Benchmark for LiAlB2O5 (C2/c)

### Density
| source | value | notes |
|---|---|---|
| r2SCAN | 2.23 g/cm³ | calculated |
| measured | 2.229 g/cm³ | X-ray density, powder XRD |